## Ag2Ba2Se3 (R-3m)
r²SCAN+rVV10 results
volume: 28.9 A^3/atom

## EuLi2As2 (I4/mmm, No. 139)
r2SCAN results
volume: 19.6 A^3/atom

## hexagonal antiperovskite Ba3NaN
r²SCAN+rVV10 results
volume: 42.7 A^3/atom

## Na2H2O (Pnma, No. 62)
PBE results
volume: 13.3 A^3/atom

## CuIr9 (R-3m, No. 166)
PBE results
volume: 14.3 A^3/atom

## ordered Na0.5Li0.5CuS (P-42m, No. 111)
HSE06 results
volume: 16.4 A^3/atom

## TaPaRb2Se6 (Fm-3m, No. 225)
r²SCAN+rVV10 results
volume: 29.5 A^3/atom

## CeOF (P4/nmm)
r2SCAN results
volume: 15.6 A^3/atom

## Sc2YCaO5 (Cmcm, No. 63)
PBE results
volume: 12.6 A^3/atom

## Cr2NaF6 (C2/c, No. 15)
r2SCAN results
volume: 12.0 A^3/atom

## Ag2ZnIn2S5 (Cm)
r2SCAN results
volume: 23.5 A^3/atom

## Ir4SrKGe4 (P4/mmm, No. 123), spin-paired calculation
r2SCAN results
volume: 19.8 A^3/atom